Calculated properties

formula; space group; system; functional; remark; result
alpha-Al2O3; R-3c; complex formed by a substitutional hafnium impurity at the aluminum site and interstitial hydrogen, M_tot = 0 μ_B at q = +2, M_tot = 1 μ_B at q = +1, metastable state at q = +2; DFT (r2SCAN); "one charge is never the lowest (negative U); the pair isn't bound at some charges; such values missed their lab check"; "relaxation energy (charge +2, from the geometry of charge +1) 4.16 eV; relaxation energy (charge +1, from the geometry of charge +2) 2.36 eV"
HfO2; Pca21; interstitial O, net spin 1 μB at charge +1 and 0 μB at charge 0; HISS; "one charge is never the lowest (negative U); such values missed their lab check"; "relaxation energy (charge +1, from the geometry of charge 0) 1.37 eV; Huang Rhys factor (charge +1, from the geometry of charge 0) 39; effective phonon energy (charge +1, along the +1/0 configuration coordinate) 31 meV; relaxation energy (charge 0, from the geometry of charge +1) 1.51 eV; Huang Rhys factor (charge 0, from the geometry of charge +1) 42; effective phonon energy (charge 0, along the +1/0 configuration coordinate) 32 meV"